Relaxed structures from a DFT study of these cases:
- O on C's site with added H near the interface of SiO2 on 4H-SiC(11-20)
- O on C's site near the interface of SiO2 on 4H-SiC(11-20)

They can include metastable forms and reference structures, such as a clean host or a free molecule. Learned potentials proposed many of the starting structures, and made any amorphous part.

A periodic cell (C79H5O58Si106, charge +2, net moment 1 μB), relaxed in r2SCAN:
248
Lattice="10.6618 0 0 0 10.0772 0 0.455 0.5969 26.1351" pbc="T T T"
C 8.113 2.121 0.511
Si 2.827 0.168 0.605
C 2.849 2.088 0.563
C 6.436 9.531 0.642
Si 8.137 0.225 0.713
Si 4.589 5.2 0.698
C 4.577 7.09 0.651
C 10.073 7.23 0.729
Si 6.367 7.635 0.656
C 1.109 9.522 0.742
Si 1.044 2.644 0.759
Si 6.345 2.738 0.756
C 0.957 4.54 0.759
C 6.356 4.609 0.8
Si 9.944 5.361 0.759
Si 1.198 7.678 0.871
Si 9.046 2.74 2.115
Si 0.153 0.183 2.208
Si 5.474 0.159 2.167
C 5.486 2.047 2.249
Si 3.724 2.679 2.163
C 3.711 4.562 2.224
C 9.053 4.63 2.249
C 7.299 7.118 2.212
Si 3.745 7.724 2.234
Si 9.074 7.781 2.218
C 3.701 9.627 2.184
C 9.043 9.668 2.222
C 0.147 2.067 2.255
Si 1.939 5.173 2.265
Si 7.276 5.235 2.286
C 2.011 7.043 2.356
Si 2.83 0.178 3.728
Si 8.159 0.206 3.744
C 2.824 2.07 3.727
C 8.165 2.098 3.708
Si 6.411 7.742 3.747
C 6.389 9.625 3.725
Si 1.043 2.691 3.776
Si 6.383 2.693 3.763
C 1.048 4.572 3.802
C 6.381 4.582 3.798
Si 4.61 5.209 3.757
Si 9.942 5.223 3.78
C 4.644 7.109 3.761
C 9.948 7.123 3.769
Si 1.067 7.729 3.801
C 1.059 9.618 3.752
Si 0.169 0.178 5.287
Si 5.5 0.177 5.268
C 0.164 2.068 5.316
C 5.499 2.07 5.305
Si 3.722 2.693 5.267
Si 9.053 2.703 5.269
C 3.724 4.582 5.301
C 9.055 4.589 5.315
Si 1.95 5.213 5.311
Si 7.281 5.218 5.309
C 1.96 7.108 5.331
C 7.291 7.113 5.296
Si 3.735 7.734 5.282
Si 9.061 7.744 5.292
C 3.725 9.622 5.279
C 9.051 9.634 5.289
Si 2.837 0.179 6.808
Si 8.17 0.183 6.817
C 2.836 2.071 6.821
C 8.168 2.076 6.827
Si 1.059 2.696 6.838
Si 6.392 2.696 6.83
Si 4.622 5.213 6.824
Si 9.952 5.218 6.833
C 4.629 7.108 6.825
C 9.957 7.114 6.837
Si 1.069 7.737 6.839
Si 6.403 7.738 6.816
C 1.062 9.625 6.839
C 6.394 9.625 6.82
C 1.064 4.583 6.856
C 6.395 4.585 6.851
Si 3.728 2.692 8.347
Si 3.737 7.737 8.335
Si 5.507 10.258 8.348
C 0.173 2.074 8.395
C 5.504 2.073 8.382
Si 9.059 2.699 8.36
C 3.735 4.582 8.376
C 9.068 4.586 8.379
Si 1.96 5.214 8.374
Si 7.295 5.216 8.366
C 1.966 7.111 8.381
C 7.3 7.112 8.364
Si 9.075 7.74 8.357
C 3.731 9.622 8.36
C 9.061 9.627 8.368
Si 0.174 10.259 8.367
C 2.841 2.068 9.898
C 8.168 2.075 9.915
Si 1.06 2.694 9.925
Si 6.395 2.695 9.91
C 1.08 4.583 9.93
C 6.409 4.585 9.921
Si 4.639 5.209 9.887
Si 9.965 5.213 9.897
C 4.648 7.104 9.878
C 9.975 7.11 9.907
Si 1.084 7.74 9.896
Si 6.423 7.744 9.875
C 1.065 9.628 9.927
C 6.397 9.628 9.9
Si 2.838 10.249 9.881
Si 8.175 10.26 9.89
Si 3.746 7.732 11.336
Si 3.723 2.692 11.415
Si 9.052 2.697 11.443
C 9.084 4.586 11.445
Si 7.316 5.215 11.432
C 7.32 7.113 11.427
Si 9.102 7.747 11.425
C 3.741 9.589 11.442
C 9.059 9.631 11.439
Si 5.503 10.263 11.423
C 5.497 2.078 11.474
C 10.82 2.082 11.498
C 3.754 4.601 11.454
Si 1.97 5.212 11.453
C 1.997 7.113 11.454
Si 10.83 10.267 11.458
O 4.812 6.985 12.708
C 2.79 2.047 12.896
Si 6.458 7.748 12.922
C 8.135 2.061 12.998
Si 1.064 2.725 13.031
Si 6.386 2.705 13.019
C 1.124 4.612 13.029
C 6.433 4.609 13.009
Si 4.666 5.13 12.979
Si 9.994 5.234 12.953
C 9.999 7.12 12.977
Si 1.105 7.762 12.987
C 1.052 9.629 13.029
C 6.359 9.612 12.96
Si 8.147 10.235 12.962
Si 2.816 10.251 12.958
H 3.109 7.089 13.623
C 2.282 7.119 14.341
Si 3.639 2.599 14.409
C 3.826 9.629 14.362
C 5.424 2.064 14.549
Si 9.026 2.749 14.454
C 9.087 4.639 14.485
Si 2.071 5.285 14.543
Si 7.327 5.305 14.511
C 7.277 7.167 14.481
Si 9.057 7.715 14.474
C 9.045 9.565 14.458
Si 5.53 10.251 14.544
Si 10.737 10.257 14.5
C 10.779 2.064 14.578
C 3.807 4.515 14.555
Si 3.473 8.146 15.333
H 8.539 9.937 15.358
H 2.941 2.132 15.627
O 1.048 5.166 15.803
O 9.805 6.987 15.799
O 4.809 7.328 15.773
O 6.26 9.493 15.81
O 5.536 2.706 15.864
O 6.457 5.039 15.87
Si 10.091 5.346 15.906
O 8.537 2.36 15.986
O 0.424 2.489 15.967
Si 5.022 4.288 16.008
Si 6.363 7.851 15.977
O 0.537 9.633 15.996
O 2.815 8.661 16.744
Si 1.248 8.491 16.78
Si 9.78 2.832 16.957
O 9.7 4.461 17.214
O 4.294 4.613 17.394
O 7.037 7.492 17.401
O 0.812 7.429 17.849
O 9.831 2.08 18.352
Si 7.029 8.092 18.935
Si 4.338 4.365 18.998
O 5.539 8.732 19.018
O 8.348 9.053 19.037
O 3.851 2.876 19.306
Si 1.297 7.802 19.417
O 2.869 8.112 19.368
O 5.868 4.542 19.456
O 0.371 9.113 19.587
O 3.736 10.458 19.584
O 3.373 5.414 19.746
O 7.723 2.737 19.777
Si 9.248 2.257 19.865
Si 4.175 8.951 19.86
Si 9.513 9.379 20.137
O 7.211 7.102 20.181
Si 3.238 1.734 20.253
O 1.629 1.889 20.283
O 1.072 6.541 20.37
O 9.348 0.825 20.572
Si 6.782 3.782 20.561
O 10.143 3.254 20.754
Si 2.323 5.659 20.965
O 7.694 4.862 21.316
Si 0.933 2.884 21.36
O 9.476 8.488 21.448
O 4.437 8.588 21.403
O 1.759 4.266 21.492
O 5.845 3.102 21.649
Si 7.162 6.344 21.619
O 3.673 1.782 21.801
O 5.63 6.346 22.137
O 3.029 6.479 22.158
Si 4.384 7.329 22.425
Si 4.979 2.193 22.646
O 0.948 2.192 22.826
O 8.075 6.937 22.809
Si 8.876 8.333 22.93
O 5.819 0.89 23.032
O 7.853 9.514 23.259
O 8.03 2.018 23.918
O 4.459 7.9 23.919
Si 7.115 0.675 23.972
O 4.568 2.985 23.977
O 10.035 3.741 24.04
O 10.109 8.283 23.974
Si 0.843 3.083 24.179
O 2.214 3.971 24.323
O 7.597 4.561 24.426
Si 8.63 3.289 24.73
Si 3.649 3.679 25.097
Si 3.986 8.361 25.383
Si 10.318 8.993 25.408
O 6.445 10.531 25.448
O 4.312 5.114 25.518
Si 7.79 5.799 25.488
O 7.477 7.428 25.463
O 0.993 9.957 25.514
O 3.885 9.997 25.465
O 9.169 10.13 25.529
O 0.752 2.439 25.662
H 6.016 2.913 25.731
O 9.401 5.656 25.658
O 2.499 7.744 25.691
H 1.939 5.531 26.023

A periodic cell (C79H5O58Si106, charge +2, net moment 1 μB), relaxed in r2SCAN:
248
Lattice="10.6618 0 0 0 10.0772 0 0.455 0.5969 26.1351" pbc="T T T"
C 8.118 2.123 0.515
Si 2.824 0.168 0.609
C 2.844 2.087 0.579
C 4.573 7.089 0.646
C 6.436 9.532 0.625
Si 8.138 0.225 0.707
Si 4.59 5.197 0.697
C 10.072 7.231 0.736
Si 6.365 7.636 0.653
C 1.107 9.523 0.747
Si 1.041 2.646 0.766
Si 6.348 2.738 0.756
C 0.957 4.542 0.771
C 6.357 4.609 0.803
Si 9.944 5.363 0.766
Si 1.196 7.679 0.877
Si 9.044 2.743 2.12
Si 0.15 0.186 2.212
Si 5.472 0.163 2.158
Si 3.722 2.682 2.17
C 3.71 4.565 2.229
C 7.295 7.121 2.215
Si 3.743 7.726 2.234
Si 9.071 7.785 2.221
C 3.699 9.629 2.188
C 9.039 9.671 2.224
C 0.144 2.07 2.264
C 5.485 2.051 2.252
C 9.051 4.633 2.257
Si 1.937 5.176 2.273
Si 7.274 5.238 2.289
C 2.008 7.046 2.365
Si 2.828 0.182 3.732
Si 8.156 0.211 3.745
C 2.822 2.074 3.736
C 8.162 2.103 3.715
Si 6.407 7.747 3.749
C 6.386 9.631 3.723
Si 1.041 2.696 3.784
Si 6.38 2.698 3.766
C 1.046 4.577 3.813
C 6.378 4.587 3.804
Si 4.607 5.214 3.762
Si 9.939 5.228 3.787
C 4.64 7.114 3.768
C 9.944 7.129 3.777
Si 1.064 7.734 3.81
C 1.056 9.623 3.759
Si 0.166 0.185 5.293
Si 5.497 0.184 5.268
C 0.161 2.075 5.326
C 5.496 2.076 5.311
Si 3.718 2.7 5.275
Si 9.05 2.71 5.274
C 3.72 4.589 5.311
C 9.051 4.596 5.324
Si 1.946 5.219 5.322
Si 7.276 5.224 5.315
C 1.955 7.115 5.347
C 7.286 7.12 5.304
Si 3.731 7.741 5.292
Si 9.056 7.751 5.299
C 3.722 9.629 5.286
C 9.047 9.641 5.294
Si 2.834 0.187 6.815
Si 8.166 0.191 6.821
C 2.832 2.08 6.832
C 8.163 2.084 6.834
Si 1.054 2.704 6.849
Si 6.387 2.705 6.835
Si 4.616 5.222 6.834
Si 9.947 5.227 6.842
C 4.622 7.117 6.842
C 9.951 7.123 6.848
Si 6.397 7.747 6.823
C 1.058 9.633 6.848
C 6.389 9.633 6.825
C 1.059 4.593 6.871
C 6.389 4.593 6.86
Si 1.063 7.746 6.856
Si 0.17 0.191 8.375
Si 5.503 0.191 8.351
C 0.168 2.084 8.409
C 5.498 2.083 8.389
Si 3.722 2.703 8.357
Si 9.053 2.709 8.367
C 3.728 4.592 8.389
C 9.061 4.597 8.389
Si 1.953 5.223 8.39
Si 7.287 5.226 8.374
C 1.959 7.121 8.411
C 7.292 7.122 8.376
Si 3.73 7.747 8.354
Si 9.069 7.75 8.367
C 3.727 9.633 8.369
C 9.057 9.637 8.374
C 2.834 2.081 9.911
C 8.161 2.086 9.922
Si 1.054 2.708 9.942
Si 6.388 2.707 9.915
C 6.399 4.597 9.929
Si 4.629 5.221 9.902
Si 9.956 5.224 9.908
C 4.633 7.117 9.907
C 9.967 7.121 9.922
Si 1.077 7.753 9.93
Si 6.409 7.757 9.885
C 1.061 9.64 9.937
C 6.391 9.641 9.905
Si 2.834 10.261 9.889
Si 8.17 10.272 9.894
C 1.072 4.599 9.95
Si 3.714 2.707 11.428
Si 7.3 5.23 11.44
C 7.298 7.127 11.438
Si 3.738 7.745 11.378
Si 9.084 7.76 11.431
C 9.058 9.642 11.442
Si 5.499 10.28 11.423
C 5.487 2.093 11.48
C 10.814 2.099 11.519
Si 9.043 2.709 11.451
C 3.743 4.615 11.472
C 9.07 4.597 11.455
Si 1.96 5.221 11.48
C 1.998 7.12 11.525
C 3.738 9.605 11.45
Si 10.829 10.281 11.465
O 4.763 7.02 12.769
C 2.781 2.065 12.915
Si 6.446 7.767 12.937
C 8.122 2.071 12.997
Si 6.378 2.732 13.016
C 6.41 4.633 13.016
Si 4.639 5.163 12.999
Si 9.975 5.238 12.966
C 9.973 7.126 12.978
Si 1.056 7.782 13.018
C 1.05 9.641 13.025
C 6.365 9.63 12.955
Si 8.153 10.248 12.963
Si 2.809 10.269 12.956
Si 1.049 2.734 13.069
C 1.114 4.635 13.055
H 2.968 7.432 14.089
C 3.876 9.668 14.333
Si 3.626 2.631 14.427
Si 9.01 2.739 14.462
C 9.062 4.627 14.485
Si 7.317 5.312 14.515
C 7.278 7.177 14.481
Si 9.052 7.721 14.48
C 9.035 9.571 14.457
Si 10.746 10.231 14.529
Si 5.575 10.3 14.528
C 10.762 2.047 14.611
C 5.419 2.105 14.552
C 3.782 4.568 14.581
Si 2.022 5.293 14.601
C 2.024 7.209 14.637
H 8.548 9.95 15.364
Si 3.692 8.361 15.508
H 2.936 2.166 15.649
O 0.99 5.033 15.819
O 9.79 6.949 15.782
O 6.265 9.514 15.808
O 5.537 2.74 15.862
O 6.45 5.071 15.878
Si 10.046 5.308 15.925
O 4.874 7.348 15.852
O 0.588 9.475 15.899
O 8.486 2.345 15.978
O 0.371 2.436 16.016
Si 5.019 4.318 16.029
Si 6.447 7.874 15.999
Si 1.403 8.16 16.316
O 2.853 8.819 16.767
Si 9.714 2.802 16.981
O 9.621 4.435 17.224
O 4.314 4.613 17.425
O 7.127 7.517 17.406
O 1.039 7.247 17.577
O 9.727 2.067 18.376
Si 4.43 4.284 19.018
Si 7.064 8.101 18.955
O 5.578 8.749 18.982
Si 1.392 7.66 19.143
O 8.37 9.055 19.084
O 3.899 2.802 19.281
O 2.965 7.987 19.263
O 5.991 4.382 19.394
O 0.395 8.903 19.395
O 3.681 10.389 19.544
O 3.549 5.341 19.834
Si 4.185 8.901 19.804
Si 9.286 2.164 19.94
O 7.73 2.536 20.032
O 1.159 6.412 20.134
Si 9.64 9.275 20.093
Si 3.251 1.678 20.23
O 7.195 7.073 20.173
O 1.652 1.888 20.275
O 9.589 0.725 20.564
Si 6.81 3.713 20.629
O 10.164 3.221 20.776
Si 2.369 5.634 20.911
O 7.7 4.848 21.33
Si 0.969 2.879 21.361
O 9.587 8.405 21.427
O 4.459 8.567 21.355
O 1.792 4.26 21.487
Si 7.15 6.329 21.621
O 5.77 3.191 21.716
O 3.703 1.703 21.775
O 5.619 6.335 22.146
O 2.99 6.515 22.116
Si 4.366 7.328 22.397
Si 4.968 2.165 22.653
O 0.986 2.197 22.837
O 8.067 6.954 22.793
Si 8.924 8.321 22.889
O 5.874 0.893 22.994
O 7.93 9.539 23.199
Si 7.16 0.665 23.943
O 8.057 2.022 23.919
O 4.428 7.909 23.895
O 4.52 2.892 24.01
O 10.048 3.749 24.041
O 10.12 8.263 23.98
Si 0.855 3.09 24.181
O 2.215 3.99 24.343
O 7.604 4.562 24.428
Si 8.645 3.295 24.731
Si 3.645 3.664 25.108
Si 3.981 8.361 25.37
Si 10.319 8.986 25.405
O 6.468 10.503 25.412
O 4.33 5.094 25.516
Si 7.792 5.8 25.49
O 7.478 7.428 25.464
O 0.992 9.955 25.52
O 3.887 9.999 25.471
O 9.171 10.125 25.526
O 0.755 2.443 25.666
H 6.022 2.9 25.732
O 9.402 5.655 25.666
O 2.497 7.744 25.699
H 1.939 5.532 26.033

A periodic cell (C79H5O58Si106, charge +3), relaxed in r2SCAN:
248
Lattice="10.6618 0 0 0 10.0772 0 0.455 0.5969 26.1351" pbc="T T T"
C 8.105 2.134 0.506
Si 2.818 0.194 0.596
C 2.831 2.106 0.568
C 4.554 7.101 0.637
Si 6.348 7.641 0.646
C 6.423 9.54 0.61
Si 8.128 0.241 0.702
Si 1.026 2.658 0.746
Si 6.332 2.749 0.739
Si 4.574 5.21 0.684
C 10.052 7.24 0.734
C 1.087 9.541 0.731
C 0.941 4.554 0.761
C 6.342 4.62 0.789
Si 9.924 5.368 0.757
Si 1.173 7.674 0.88
Si 9.024 2.749 2.109
Si 0.13 0.194 2.226
Si 5.46 0.178 2.15
C 5.471 2.063 2.242
Si 3.704 2.695 2.16
C 3.696 4.58 2.22
C 9.037 4.64 2.249
C 7.278 7.128 2.212
Si 3.732 7.736 2.227
Si 9.051 7.79 2.225
C 3.681 9.639 2.179
C 9.024 9.678 2.22
C 0.131 2.077 2.251
Si 1.918 5.184 2.266
Si 7.252 5.244 2.28
C 1.995 7.06 2.366
Si 2.819 0.195 3.733
Si 8.141 0.221 3.749
C 2.81 2.085 3.728
C 8.148 2.111 3.707
Si 6.391 7.753 3.75
C 6.369 9.638 3.714
Si 1.026 2.705 3.777
Si 6.362 2.708 3.758
C 1.031 4.586 3.805
C 6.363 4.595 3.796
Si 4.589 5.224 3.758
Si 9.921 5.234 3.784
C 4.623 7.123 3.763
C 9.928 7.136 3.774
Si 1.049 7.741 3.817
C 1.043 9.631 3.754
Si 0.152 0.195 5.3
Si 5.484 0.193 5.272
C 0.147 2.083 5.318
C 5.483 2.084 5.302
Si 3.703 2.71 5.272
Si 9.034 2.719 5.271
C 3.706 4.598 5.305
C 9.036 4.604 5.319
Si 1.931 5.227 5.321
Si 7.259 5.233 5.312
C 1.94 7.122 5.346
C 7.269 7.128 5.302
Si 3.717 7.748 5.294
Si 9.04 7.756 5.304
C 3.709 9.636 5.283
C 9.033 9.647 5.29
Si 2.819 0.197 6.819
Si 8.152 0.2 6.829
C 2.818 2.088 6.825
C 8.15 2.091 6.828
Si 1.04 2.714 6.847
Si 6.373 2.714 6.828
Si 4.6 5.23 6.834
Si 9.931 5.235 6.842
C 4.606 7.125 6.84
C 9.934 7.131 6.848
Si 6.381 7.753 6.83
C 1.044 9.641 6.844
C 6.375 9.64 6.824
C 1.045 4.601 6.864
C 6.375 4.602 6.853
Si 1.048 7.753 6.861
Si 0.156 0.2 8.379
Si 5.487 0.2 8.358
C 0.154 2.092 8.401
C 5.484 2.091 8.375
Si 3.707 2.712 8.355
Si 9.041 2.717 8.365
C 3.712 4.6 8.384
C 9.046 4.606 8.384
Si 1.936 5.233 8.389
Si 7.272 5.236 8.37
C 1.941 7.13 8.408
C 7.275 7.131 8.38
Si 3.713 7.754 8.36
Si 9.053 7.757 8.377
C 3.713 9.64 8.37
C 9.042 9.644 8.377
C 2.818 2.088 9.904
C 8.147 2.094 9.915
Si 1.037 2.718 9.938
Si 6.375 2.715 9.898
C 1.056 4.607 9.942
C 6.383 4.606 9.921
Si 4.611 5.232 9.899
Si 9.942 5.234 9.907
C 4.615 7.127 9.91
C 9.947 7.13 9.93
Si 1.062 7.76 9.937
Si 6.39 7.766 9.896
C 1.044 9.648 9.932
C 6.378 9.648 9.911
Si 2.816 10.27 9.895
Si 8.156 10.279 9.905
C 5.47 2.096 11.449
Si 3.695 2.715 11.423
Si 9.033 2.716 11.445
Si 7.289 5.254 11.42
Si 3.713 7.75 11.39
Si 5.486 10.284 11.436
C 10.8 2.108 11.508
C 3.726 4.623 11.467
C 9.052 4.608 11.45
Si 1.94 5.234 11.476
C 1.975 7.129 11.516
C 7.274 7.149 11.456
Si 9.067 7.767 11.452
C 3.728 9.61 11.453
C 9.04 9.649 11.45
Si 10.813 10.289 11.467
O 4.755 7.021 12.764
C 2.763 2.072 12.911
Si 6.37 2.748 12.948
C 8.108 2.073 12.989
C 1.097 4.642 13.047
C 6.384 4.636 12.988
Si 4.612 5.198 12.986
Si 9.971 5.249 12.959
C 9.948 7.133 12.995
Si 1.053 7.782 13.044
Si 6.409 7.78 12.971
C 1.018 9.648 13.003
C 6.361 9.647 12.998
Si 8.158 10.248 12.992
Si 2.778 10.256 12.981
Si 1.03 2.744 13.063
H 2.996 7.537 14.301
C 3.86 9.69 14.304
Si 3.599 2.683 14.399
Si 7.369 5.281 14.396
Si 5.498 0.373 14.483
C 5.408 2.228 14.473
Si 9.009 2.713 14.457
C 9.063 4.596 14.483
C 7.276 7.14 14.478
Si 9.046 7.721 14.522
C 9.032 9.57 14.504
Si 10.769 10.221 14.546
C 10.76 2.04 14.6
C 3.748 4.619 14.568
Si 1.982 5.374 14.591
C 1.986 7.24 14.596
H 8.531 9.94 15.411
H 2.996 2.224 15.674
O 5.715 2.933 15.708
O 0.97 5.029 15.809
O 9.691 6.912 15.832
O 6.388 5.285 15.889
Si 10.036 5.303 15.941
Si 4.332 8.901 15.895
O 0.73 9.507 15.87
O 8.488 2.321 15.973
O 0.372 2.437 16.002
Si 4.943 4.365 15.993
O 4.879 7.362 16.015
O 5.739 9.786 16.001
Si 6.451 7.011 16.125
Si 1.663 8.221 16.211
O 3.027 8.975 16.791
Si 9.718 2.78 16.974
O 9.601 4.41 17.223
O 4.337 4.612 17.43
O 7.168 7.25 17.517
O 1.217 7.322 17.476
O 9.729 2.034 18.361
O 5.607 8.688 18.926
Si 4.467 4.27 19.028
Si 7.08 8.014 18.988
Si 1.445 7.659 19.063
O 8.392 8.956 19.051
O 3.916 2.796 19.272
O 3.005 7.998 19.288
O 6.036 4.36 19.376
O 0.408 8.857 19.369
O 3.787 10.386 19.566
O 3.617 5.343 19.846
Si 4.246 8.88 19.804
Si 9.297 2.116 19.927
O 7.746 2.506 20.046
O 1.2 6.379 20.024
Si 9.656 9.214 20.062
Si 3.282 1.662 20.225
O 1.679 1.854 20.259
O 7.157 7.073 20.273
O 9.581 0.665 20.53
Si 6.837 3.693 20.629
O 10.18 3.173 20.757
Si 2.383 5.635 20.863
Si 0.994 2.864 21.329
O 4.557 8.522 21.343
O 1.805 4.255 21.436
O 7.711 4.825 21.359
O 9.583 8.361 21.414
O 5.769 3.186 21.7
Si 7.143 6.291 21.692
O 3.697 1.712 21.781
O 2.98 6.527 22.078
O 5.618 6.277 22.241
Si 4.371 7.302 22.395
Si 4.968 2.171 22.645
O 0.999 2.208 22.82
O 8.078 6.931 22.847
Si 8.929 8.307 22.876
O 5.869 0.894 22.989
O 7.937 9.531 23.192
Si 7.16 0.659 23.922
O 8.056 2.016 23.915
O 4.389 7.917 23.886
O 4.522 2.901 24.006
O 10.039 3.757 24.026
O 10.129 8.275 23.972
Si 0.85 3.104 24.155
O 2.207 4.01 24.331
O 7.589 4.561 24.422
Si 8.637 3.3 24.711
Si 3.637 3.681 25.087
Si 3.961 8.373 25.357
Si 10.297 8.98 25.401
O 6.467 10.495 25.399
O 4.314 5.11 25.506
Si 7.779 5.811 25.47
O 7.468 7.441 25.464
O 0.976 9.975 25.542
O 3.866 10.013 25.463
O 9.173 10.139 25.526
O 0.75 2.453 25.644
H 6.008 2.898 25.72
O 9.389 5.667 25.653
O 2.471 7.768 25.698
H 1.921 5.542 26.022

A periodic cell (C79H5O58Si106, charge +3), relaxed in r2SCAN:
248
Lattice="10.6618 0 0 0 10.0772 0 0.455 0.5969 26.1351" pbc="T T T"
C 8.107 2.126 0.509
Si 2.829 0.184 0.596
C 2.844 2.096 0.56
C 4.569 7.094 0.646
Si 6.362 7.633 0.649
C 6.429 9.534 0.628
Si 8.137 0.235 0.71
Si 1.037 2.647 0.747
Si 6.337 2.743 0.746
Si 4.582 5.204 0.688
C 10.066 7.231 0.73
C 1.1 9.53 0.731
C 0.951 4.543 0.756
C 6.349 4.614 0.793
Si 9.934 5.359 0.754
Si 1.188 7.666 0.873
Si 9.036 2.739 2.11
Si 0.145 0.184 2.222
Si 5.474 0.167 2.164
C 5.481 2.052 2.246
Si 3.716 2.684 2.159
C 3.707 4.567 2.22
C 9.049 4.63 2.247
C 7.295 7.118 2.209
Si 3.746 7.727 2.23
Si 9.067 7.779 2.222
C 3.695 9.629 2.178
C 9.038 9.668 2.221
C 0.143 2.066 2.251
Si 1.93 5.173 2.262
Si 7.266 5.234 2.28
C 2.009 7.047 2.358
Si 2.832 0.182 3.732
C 2.823 2.072 3.725
C 8.162 2.098 3.707
Si 6.408 7.741 3.748
C 1.058 9.618 3.749
C 6.385 9.625 3.718
Si 8.157 0.208 3.75
Si 1.04 2.692 3.775
Si 6.377 2.696 3.761
C 1.046 4.573 3.8
C 6.378 4.582 3.795
Si 4.604 5.211 3.755
Si 9.936 5.221 3.781
C 4.64 7.109 3.758
C 9.946 7.122 3.767
Si 1.066 7.728 3.809
Si 0.169 0.181 5.296
Si 5.501 0.179 5.273
C 0.164 2.068 5.314
C 5.499 2.069 5.303
Si 3.72 2.695 5.269
Si 9.05 2.704 5.271
C 3.724 4.582 5.3
C 9.054 4.589 5.314
Si 1.948 5.212 5.314
Si 7.277 5.217 5.311
C 1.96 7.107 5.332
C 7.29 7.112 5.293
Si 3.736 7.733 5.287
Si 9.059 7.741 5.298
C 3.726 9.621 5.279
C 9.051 9.632 5.286
Si 2.837 0.18 6.815
Si 8.171 0.183 6.826
C 2.837 2.071 6.821
C 8.169 2.074 6.826
Si 1.059 2.697 6.842
Si 6.392 2.697 6.832
Si 4.622 5.212 6.827
Si 9.952 5.217 6.837
C 4.629 7.107 6.824
C 9.957 7.113 6.837
Si 1.07 7.735 6.846
Si 6.404 7.736 6.821
C 1.063 9.624 6.838
C 6.395 9.622 6.818
C 1.065 4.583 6.856
C 6.396 4.584 6.85
Si 3.739 7.734 8.34
C 0.175 2.073 8.394
C 5.506 2.071 8.381
Si 3.731 2.693 8.351
Si 9.061 2.699 8.364
C 3.736 4.58 8.376
C 9.069 4.586 8.379
Si 1.961 5.213 8.379
Si 7.296 5.215 8.369
C 1.967 7.11 8.382
C 7.302 7.11 8.363
Si 9.076 7.738 8.364
C 3.735 9.62 8.361
C 9.064 9.625 8.368
Si 0.175 10.26 8.374
Si 5.509 10.258 8.354
C 2.843 2.067 9.897
C 8.171 2.074 9.915
Si 1.062 2.695 9.93
Si 6.398 2.695 9.913
C 1.082 4.584 9.931
C 6.412 4.584 9.92
Si 4.641 5.208 9.891
Si 9.967 5.213 9.902
C 4.65 7.103 9.877
C 9.977 7.109 9.909
Si 1.087 7.738 9.903
Si 6.425 7.741 9.88
C 1.065 9.627 9.927
C 6.401 9.626 9.898
Si 2.836 10.251 9.887
Si 8.178 10.26 9.897
Si 3.751 7.727 11.345
Si 3.726 2.693 11.417
Si 9.055 2.697 11.447
C 9.087 4.585 11.447
Si 7.318 5.213 11.435
C 7.322 7.111 11.426
Si 9.105 7.744 11.432
C 3.749 9.585 11.439
C 9.061 9.629 11.44
Si 5.506 10.264 11.426
C 5.499 2.077 11.473
C 10.823 2.082 11.499
C 3.755 4.601 11.454
Si 1.971 5.212 11.458
C 2 7.113 11.456
Si 10.834 10.268 11.464
O 4.813 6.983 12.701
C 2.792 2.049 12.894
Si 6.459 7.745 12.925
C 8.138 2.06 12.998
Si 1.064 2.727 13.036
Si 6.39 2.703 13.019
C 1.127 4.614 13.032
C 6.434 4.606 13.009
Si 4.666 5.126 12.982
Si 9.995 5.234 12.959
C 10.001 7.12 12.981
Si 1.107 7.762 12.994
C 1.054 9.629 13.031
C 6.364 9.608 12.953
Si 8.153 10.236 12.97
Si 2.817 10.255 12.969
H 3.114 7.082 13.631
C 2.285 7.125 14.347
C 3.839 9.631 14.344
Si 3.636 2.598 14.413
Si 9.028 2.75 14.457
C 9.088 4.637 14.486
Si 7.33 5.304 14.514
C 7.275 7.165 14.48
Si 9.056 7.713 14.482
C 9.048 9.564 14.463
Si 5.529 10.248 14.546
Si 10.74 10.259 14.506
C 5.424 2.067 14.55
C 10.782 2.065 14.579
C 3.807 4.515 14.557
Si 2.071 5.29 14.552
Si 3.482 8.161 15.329
H 8.544 9.939 15.362
H 2.937 2.132 15.63
O 1.044 5.166 15.805
O 9.789 6.98 15.805
O 4.809 7.33 15.771
O 6.264 9.491 15.806
O 5.545 2.706 15.857
O 6.458 5.037 15.871
Si 10.087 5.346 15.913
O 8.536 2.357 15.985
O 0.423 2.49 15.967
Si 5.022 4.29 16.011
Si 6.364 7.848 15.979
O 0.541 9.641 16
O 2.843 8.7 16.742
Si 1.277 8.526 16.798
Si 9.778 2.83 16.96
O 9.696 4.458 17.217
O 4.295 4.61 17.395
O 7.038 7.489 17.401
O 0.839 7.435 17.835
O 9.825 2.075 18.352
Si 7.036 8.092 18.934
Si 4.341 4.359 19
O 5.549 8.74 19.018
O 8.36 9.045 19.033
O 3.859 2.868 19.304
Si 1.309 7.794 19.411
O 2.882 8.098 19.365
O 5.871 4.54 19.458
O 0.383 9.108 19.581
O 3.728 10.45 19.582
O 7.718 2.722 19.789
O 3.374 5.403 19.751
Si 9.245 2.25 19.865
Si 4.182 8.948 19.855
Si 9.526 9.375 20.128
Si 3.235 1.73 20.246
O 7.211 7.105 20.185
O 1.627 1.892 20.276
O 1.075 6.537 20.365
O 9.358 0.819 20.573
Si 6.783 3.779 20.562
O 10.137 3.252 20.753
Si 2.323 5.654 20.964
O 7.697 4.859 21.318
Si 0.93 2.885 21.351
O 9.487 8.484 21.443
O 4.445 8.586 21.4
O 1.755 4.265 21.501
Si 7.164 6.34 21.617
O 5.845 3.109 21.66
O 3.668 1.779 21.797
O 5.636 6.344 22.149
O 3.03 6.476 22.158
Si 4.385 7.325 22.417
Si 4.972 2.191 22.637
O 0.943 2.191 22.823
O 8.081 6.932 22.812
Si 8.881 8.328 22.917
O 5.813 0.886 23.027
O 7.861 9.51 23.265
O 8.028 2.013 23.918
O 4.452 7.901 23.916
Si 7.111 0.672 23.954
O 4.561 2.971 23.98
O 10.031 3.748 24.04
O 10.112 8.282 23.973
Si 0.838 3.086 24.167
O 2.206 3.978 24.326
O 7.588 4.559 24.422
Si 8.625 3.291 24.716
Si 3.644 3.683 25.084
Si 3.981 8.365 25.372
Si 10.305 8.981 25.406
O 6.449 10.528 25.442
O 4.305 5.118 25.512
Si 7.783 5.803 25.474
O 7.473 7.433 25.46
O 0.987 9.965 25.535
O 3.875 10.003 25.461
O 9.18 10.138 25.534
O 0.748 2.438 25.654
H 6.01 2.909 25.724
O 9.393 5.663 25.653
O 2.489 7.757 25.691
H 1.931 5.533 26.018
